Ag2F5Zn (space group Cmcm, No. 63) / r²SCAN / ΔH_f -1.7 eV per atom
Au2Rh6Ti (space group Immm, No. 71) / PET-OMat-S (machine-learned potential) / ΔH_f -0.2 eV per atom
Ti2W (space group I4/mmm, No. 139) / SevenNet-l3i5 (machine-learned potential) / ΔH_f -0.2 eV per atom
Ba2Ag (space group I4/mmm) / r²SCAN+rVV10 (remark: doubtful: it includes the strain energy of another functional's geometry) / ΔH_f -0.2 eV per atom
Se8SnTi2Zr (space group P2/m, No. 10), 2D slab, layer count 1 / optPBE-vdW / ΔH_f -0.9 eV per atom
LaNa2SbTe4 (space group P2/m, No. 10) / PET-OMAD-S (machine-learned potential) / ΔH_f -0.8 eV per atom
Ge2NiTi (space group P4/nmm, No. 129) / HSE (remark: doubtful: it includes the strain energy of another functional's geometry) / ΔH_f -0.5 eV per atom
Al4Ir3 (space group R-3m, No. 166) / GGA-PBEsol / ΔH_f -0.8 eV per atom